interstitial N at the RuAl(110)/Ti-terminated TiN(111) interface (1.64 nm² of interface per solute atom, surface cell ratio 13:21, relative rotation 11.3°, residual TiN strain 1.7% / -1.2%) was studied in RPBE (remark: not checked against measurements; an idealized interface, with no sites tried inside the TiN), where its ground-state-site segregation energy from an interstitial site in bulk RuAl (negative if energetically favourable) equals -2.19 eV.

An O atom (bonded to 3 In and 1 Ga; 3.23 Å from the defect) at an O vacancy (charge 0; the missing O was bonded to 2 In and 1 Ga; nearest metals Ga at 1.6 Å, In at 1.8 Å, In at 2.4 Å, Ga at 3.3 Å and Zn at 3.4 Å) in amorphous InGaZnO4 (cooled at 3 K/ps) was studied in r2SCAN meta-GGA (remark: not checked against measurements; a learned potential made the glass; with the core hole its sign may differ), where its initial-state O 1s core-level binding energy shift relative to the O average in the defect-free film equals 0.06 eV and its initial-state oxygen 1s core-electron binding energy minus that of the same atom without the defect equals -0.16 eV.

the gas-phase reaction SbH2Et → SbH3 + C2H4 was studied in CCSD(T)//PBE0-D3(BJ) (remark: not checked against measurements), where its enthalpy of reaction at 298 K equals 99.9 kJ mol⁻¹.

Within r2SCAN meta-GGA, the (43-71) twin boundary in WC-type TaN (remark: not checked against measurements; a lower structure may exist) is found to have a work of separation, W_sep of 3.89 J/m^2.

gaseous IrFCl⁻ (anion of: chlorofluoroiridium) was studied in ωB97M-V//ωB97X-D3(BJ), where its 2S+1 (ground state) equals 3.

non-polar orthorhombic (Pbcn) HfO2 with Lu on 12.5% of the cation sites and Ta on 12.5% of the cation sites (stress-free, one quasi-random Hf24Lu4Ta4O64 cell) was studied in DFT (PBEsol) (remark: not checked against measurements), where its energy above the polar orthorhombic phase (Pca2_1) equals 44.0 meV per formula unit.

a regular Si-Ge bond near the interface of SiO2 on Ge(001) (0.2 Å into the amorphous SiO2 from interface 2, total charge 0, reaction: Si-Ge + H2 → Si-H + H-Ge) was studied in RPBE (remark: one path at one site in one model; not checked against measurements), where its energy of the transition state relative to the final state equals 1.05 eV.

Within rev-vdW-DF2, solid Co(C9H15O2)3 (C9H15O2 has SMILES CCCCC(C(C)=O)=C(C)[O-]) (molecular crystal, sp. gr. P1̄, Z(primitive) = 2) (remark: this method missed its lab check on differences between like compounds) is found to have a change in zero-point vibrational energy (ZPVE) upon sublimation of -6.8 kJ mol⁻¹.

the gas-phase dissociative ionization e⁻ + GaMe → Ga + CH3⁺ + 2 e⁻ was studied in B2GP-PLYP-D3(BJ)//ωB97X-D3(BJ) (remark: not checked against measurements), where its thermochemical threshold at 0 K equals 12.41 eV.

Within r²SCAN+rVV10, aniline adsorbed on NH-terminated TiN(111) (a full NH monolayer on the sites of the next N layer) (0.93 nm² of surface per supercell) is found to have a closest approach of the molecule's C to any surface H atom of 2.58 Å and a Bader net charge of the adsorbate of 0.01 e.

Within HSE06 hybrid DFT, Zr on Ge's site in Ge4Se3S (P-1) (an ordered alloy, on the 2i site with 1 S + 2 Se neighbours at a mean 2.53 Å) (remark: a lower state may be missing) is found to have a free-to-bound emission linewidth at 300 K (electron capture in charge state +2) of 0.25 eV.

Within binary-encounter-Bethe (BEB) theory on Hartree-Fock orbitals with an ωB97M-V threshold, gaseous SnMeCl (name: chloro(methyl)tin) (remark: not checked against measurements) is found to have a total electron-impact ionization cross section at 70 eV of 10.5 Å², a total electron-impact ionization cross section at 100 eV of 9.83 Å², a total electron-impact ionization cross section at 200 eV of 7.35 Å², a total electron-impact ionization cross section at 500 eV of 4.12 Å² and a total electron-impact ionization cross section at 1000 eV of 2.45 Å².

Within DFT (PBEsol), wurtzite-structure Al₀.₆₇Sc₀.₃₃N with 8.33% of its cation sites occupied by B (-1% biaxially strained (0001) film, disorder represented by a single Al₂₈Sc₁₆B₄N₄₈ SQS, concerted polarization flip through the flat-layered hexagonal structure) (remark: not checked against measurements) is found to have a switching barrier E_b of 203.5 meV per formula unit and an E_reversed − E_initial (dopants fixed in place) of 17.4 meV per formula unit.

Within r²SCAN-D4/SMD//B3LYP-D4, Si-Cl cleavage in Si(SiH₃)₃-Cl by F⁻ (halogen-etched Si cluster model, aqueous) (microsolvated by 3 extra waters, 1 mol/L etchant, associative route) (remark: this method missed its lab check; rough, as its top isn't a saddle) is found to have a Gibbs free energy barrier at 25 °C (largest rise from the reactants or any preceding minimum) of 44.0 kJ mol⁻¹ and a log10 of the pseudo-first-order Eyring rate constant per bond in s⁻¹ at 25 °C and 1 mol/L etchant of 5.1.

an isolated system of one neutral hydrogen atom and one neutral antimony atom (lowest state found, E(AB) − E(A) − E(B)) was studied in scalar-relativistic r²SCAN (remark: not checked against measurements), where its pair potential V(r) at r = 0.6 Å equals 70.81 eV, its pair potential V(r) at r = 0.7 Å equals 43.48 eV, its pair potential V(r) at r = 0.8 Å equals 26.84 eV, its pair potential V(r) at r = 0.9 Å equals 16.13 eV, its pair potential V(r) at r = 1 Å equals 9.093 eV and its pair potential V(r) at r = 1.1 Å equals 4.484 eV.

The reaction HfCl4 → HfCl3* + Cl* at a full inhibitor layer of butyltrihydroxysilane (bound by Si(nBu)(OH)3 → SiC4H11O3* + ½ H2; 5.4 per nm²) on clean W(110) (1.48 nm² of surface per supercell) was studied in r²SCAN+rVV10 (remark: not checked against measurements; the inhibitors move aside, over an unknown barrier; the top may be a constrained point on the way into the layer), where its saddle-point energy relative to the isolated reactants equals 2.97 eV and its shift of the transition-state energy by the inhibitor, inhibited less uninhibited surface, each at its best site equals 5.99 eV.

Within LAK on r²SCAN geometries, an O atom (of a hydroxyl; neighbours In at 2.21 Å (which has 5 O), In at 2.22 Å (5 O), In at 2.28 Å (5 O); H at 0.972 Å; 0.97 Å from the defect) at an O vacancy holding two H (charge +2; as one H on metal and a hydroxyl; the missing O was bonded to 4 In; nearest metals In at 2.1 Å, In at 2.5 Å, In at 2.8 Å, In at 2.9 Å and In at 3.5 Å) in In₂O₃ (amorphous) (remark: such values missed their lab check; a learned potential made the glass) is found to have an electric quadrupole coupling constant C_Q of the O-17 nucleus of -6.23 MHz and an EFG asymmetry parameter η of 0.08.

diffusion of the Co vacancy along the coincidence interface of Si-terminated CoSi2(111) with Ta-terminated WC-type TaN(0001) (lattices matched 7:12 by surface cells, in-plane rotation 10.9°, TaN lattice strained to fit by -2.2% and -2.2%) was studied in r2SCAN meta-GGA (remark: this method missed its lab check; an idealized interface), where its E_segr vs the same defect in bulk CoSi₂ (<0 = bound) equals -0.64 eV.

Within LAK on r²SCAN geometries, an O atom (bonded to 3 In and 1 Zn; 2.60 Å from the defect) at an O vacancy holding one H (charge +1; as H on metal; the missing O was bonded to 3 In and 1 Zn; nearest metals Zn at 1.6 Å, In at 2.1 Å, In at 2.6 Å, Zn at 3.0 Å and In at 3.0 Å) in In-Ga-Zn oxide (amorphous, 5:1:3 metal atomic ratio) (remark: such values missed their lab check; a learned potential made the glass) is found to have an electric quadrupole coupling constant C_Q of the O-17 nucleus of 2.24 MHz.

Within r²SCAN+rVV10, the etch reaction BaF2(s) + 2 PEt3(g) → BaF2(PEt3)2(g) of bulk BaF2 (Fm-3m) is found to have an energy change of the overall reaction per etched atom of 2.74 eV.

Within ωB97M-V/SMD//B3LYP-D4 with no outer waters, the aqueous conversion of [Cu(CHO2)(H2O)2] (distorted T-shaped, singlet, ligand bound by 1 carboxyl O) to [Cu(CHO2)(H2O)] (linear, singlet, ligand bound by 1 carboxyl O) (balanced by liquid water; ligand, in any protonation state: formate) (remark: not checked against measurements) is found to have a standard-state Gibbs free energy change (25 °C) of -8.0 kJ mol⁻¹.

Within rev-vdW-DF2, a single Rh adatom on a free monolayer of MoS2, with one top S in 16 missing (not reacted with the substrate) (remark: the same calculation in r2SCAN+rVV10 missed its lab check) is found to have an energy released on adsorbing a free atom from vacuum (positive if exothermic) of 4.98 eV.

Within r2SCAN meta-GGA, P→Ir substitution (P in place of Ir) at the Σ3 (111)[11̄0] symmetric tilt GB in CsCl-structure IrAl (1 solute atom per 0.62 nm²) (remark: not checked against measurements; the fracture surfaces are metastable) is found to have a Rice-Wang change in work of separation per solute atom, solute at its most stable site on either fracture surface (negative if embrittling) of -2.76 eV, a W_sep(segregated) − W_sep(clean), solute at the lowest-energy site on either fracture surface of -0.71 J/m^2 and a FS segregation energy of the solute from a substitutional site in bulk IrAl, minimum-energy site on either fracture surface (negative = bound) of -4.78 eV.

Within r2SCAN meta-GGA, polar o-phase (Pca21) HfO₂ containing uncompensated O vacancies at a site concentration of 6.25% (fully relaxed Hf₃₂O₆₀ supercell) (remark: not checked against measurements) is found to have an a-axis lattice parameter of 5.248 Å, a b-axis lattice constant of 5.023 Å and a lattice constant c of 5.021 Å.

Within r2SCAN meta-GGA, oxygen-vacancy–hydrogen complex near the interface of an amorphous HfO₂ film on amorphous InGaZn₄O₇ (distance from interface 1 into the amorphous HfO₂: 1.8 Å) (remark: one site in one model; a metastable level in HSE06; includes a wider rearrangement of the stack; the same calculation in HSE06 missed its lab check) is found to have a thermodynamic charge-state transition energy (+2/+1) measured from the valence band top of amorphous InGaZn₄O₇ of 0.41 eV.

The reaction AsH3(g) → AsH2* + H* (dissociative adsorption) at the two atoms of one dimer (bare Ge and bare Ge) on otherwise H-saturated Ge(001)(2×1) (slab model with a 2.56 nm² lateral cell) was studied in transition-state theory on rev-vdW-DF2//r²SCAN+rVV10 (remark: r2SCAN+rVV10 missed its lab check on barriers), where its log10 of the rate in s⁻¹ per unoccupied site for gas-phase reactant at 1 Torr crossing the barrier at 300 °C equals 1.5, its log10 of the rate in s⁻¹ per unoccupied site for gas-phase reactant at 1 Torr crossing the barrier at 400 °C equals 1.7, its log10 of the rate in s⁻¹ per unoccupied site for gas-phase reactant at 1 Torr crossing the barrier at 500 °C equals 1.8, its log10 of the surface reaction rate constant in s⁻¹, starting from the adsorbed state, at 300 °C equals 7.1, its log10 of the surface reaction rate constant in s⁻¹, starting from the adsorbed state, at 400 °C equals 7.9 and its log10 of the surface reaction rate constant in s⁻¹, starting from the adsorbed state, at 500 °C equals 8.5.

Within CCSD(T)//ωB97X-D3(BJ), the gas-phase dissociative ionization e⁻ + Te(NMe2) → Te + NMe2⁺ + 2 e⁻ (remark: not checked against measurements; a ground state's spin is unsure; the ion is taken intact, though it has a lower isomer) is found to have a thermochemical threshold at 0 K of 10.79 eV.

RuO₄ adsorbed on the clean AlN(101̄0) surface (undissociated, 1.08 molecules/nm²) was studied in r²SCAN+rVV10 (remark: partly dissociated, with a bond stretched by over 18%; the gap nearly closes, so it's sensitive to the cell and method), where its shortest interfacial Ru-N bond, adsorbate Ru to substrate N equals 1.94 Å, its shortest interfacial O-Al bond, adsorbate O to substrate Al equals 1.79 Å, its shortest interfacial O-N bond, adsorbate O to substrate N equals 1.50 Å and its maximum change in Ru–O bond length upon adsorption equals 0.359 Å.

Within RPBE + dilute-defect thermodynamics, Ru substituting for Si and paired with an Si self-interstitial in Ru₂Si (Pnma) (minimum-energy arrangement from the configurations searched) (remark: not checked against measurements) is found to have an E_f^eff (300 °C, stoichiometric) of 3.30 eV, an effective defect formation energy E_f,eff from the local Arrhenius slope of concentration at 300 °C, off-stoichiometric with 0.2 at.% excess Ru of 2.97 eV and an effective defect formation energy E_f,eff from the local Arrhenius slope of concentration at 300 °C, off-stoichiometric with 0.2 at.% excess Si of 3.64 eV.

C on Si's site next to a vacancy of Si in diamond cubic Si (Fd-3m) (in its lowest form at each charge) was studied in HSE06 hybrid DFT, where its minimum principal component of the elastic dipole tensor, charge state -1, Fermi level at the valence band maximum (positive for expansion) equals -36.2 eV, its elastic dipole tensor, middle principal component, q = -1, E_F at VBM, positive if the defect expands the lattice equals -18.9 eV and its largest eigenvalue of the defect force-dipole tensor at charge -1, with the Fermi level at the valence band edge (positive when the defect expands the lattice) equals -4.7 eV.

A Se_N center in beta-Si₃N₄ (net charge +1, at the N lattice position having 3 Si atoms 1.73 to 1.74 Å away) was studied in r2SCAN meta-GGA, where its Si Bader charge (mean of 2 atoms, 2.2 Å from defect centre) equals 2.96 e, its atoms-in-molecules (AIM) charge of one silicon atom 2.3 Å from the defect's center equals 3.01 e, its N Bader charge (mean of 2 atoms, 2.7 Å from defect centre) equals -2.29 e, its N Bader charge (mean of 2 atoms, 2.9 Å from defect centre) equals -2.31 e, its N Bader charge (mean of 2 atoms, 3.0 Å from defect centre) equals -2.31 e and its atoms-in-molecules (AIM) charge of one nitrogen atom 3.1 Å from the defect's center equals -2.31 e.

an isolated system of one neutral titanium atom and one neutral iridium atom (lowest state found, E(AB) − E(A) − E(B)) was studied in scalar-relativistic MP2 (remark: not checked against measurements; lacks spin-orbit coupling, which matters here; far from CCSD(T), as second order isn't enough), where its pair potential V(r) at r = 1.3 Å equals 20.28 eV, its pair potential V(r) at r = 1.4 Å equals 7.406 eV, its pair potential V(r) at r = 1.5 Å equals -0.373 eV, its pair potential V(r) at r = 1.6 Å equals -4.885 eV and its pair potential V(r) at r = 1.8 Å equals -8.373 eV.